Calculated properties

clean W(110), reaction C2H5S* + H2 → EtSH + H* at a full inhibitor layer of ethanethiol (bound by EtSH → C2H5S* + ½ H2; 6.1 per nm²), 1.48 nm² cell, gas at 10 Pa by transition-state theory on r2SCAN+rVV10 (remark: this method missed its lab check on layers' densities and losses; a higher saddle may lie on the way; an unconfirmed saddle; the saddle covers only an earlier part of the step) => log₁₀ of the Arrhenius prefactor for the surface reaction starting from the adsorbed state, in s⁻¹, at 250 °C 8.8, log k (base 10, k in s⁻¹) for the surface reaction from the adsorbed state at 250 °C 2.1, log10 of the probability of reaction per gas-surface collision at 250 °C -12.5
bare TiN(100), reaction [C6H6N]* + ZrCl4 → Cl* + [C6H6N]ZrCl3 at a full inhibitor layer of aniline (bound by aniline → C6H6N* + ½ H2; 4.5 per nm²), less one molecule per cell,, 1.78 nm² cell, gas at 10 Pa by transition-state theory on r2SCAN+rVV10 (remark: not checked against measurements; from a constrained structure, not a true saddle; its electronic state is in doubt; the top is only an upper limit; the top may be a constrained point on the way into the layer; with estimated vibrations) => log₁₀ of the Arrhenius prefactor for the surface reaction starting from the adsorbed state, in s⁻¹, at 250 °C 13.1
clean Cu(111), reaction [C5H7N2]* + Ru(tmm)(CO)3 → [C5H7N2]Ru(tmm)(CO)2* + CO (Ru(tmm)(CO)3 = tricarbonyl(trimethylenemethane)ruthenium) at a full inhibitor layer of 1,3-dimethylimidazol-2-ylidene (bound by IMe → C5H7N2* + ½ H2; 3.4 per nm²), less one molecule per cell,, 1.48 nm² cell, gas at 10 Pa by transition-state theory on r2SCAN+rVV10 (remark: not checked against measurements; from a constrained structure, not a true saddle; with estimated vibrations) => log₁₀ of the Arrhenius prefactor for the surface reaction starting from the adsorbed state, in s⁻¹, at 250 °C 12.6, log k (base 10, k in s⁻¹) for the surface reaction from the adsorbed state at 250 °C -18.1